Q: What does r²SCAN+rVV10 give for the reaction B-C + H2 → B-H + H-C of one molecule with one B-C bond in a-SiBCN (8 at.% H, Si28B24N54C8H10 supercell) (at one 1.42 Å bond picked for a low product, with the attacked B bonded to 1 N and 1 C, and the leaving C to 1 B and 2 Si at angles of 117° and 125° to the bond, with the molecule beside it, before it reacts) (remark: the glass is a bond-switching model)?
A: The Bader charge of the attacked B is 2.06 e, the Bader charge of the leaving C is -2.62 e, the Bader charge of the molecule's attacking H is 0.03 e and the Bader charge of the transferred H is -0.04 e.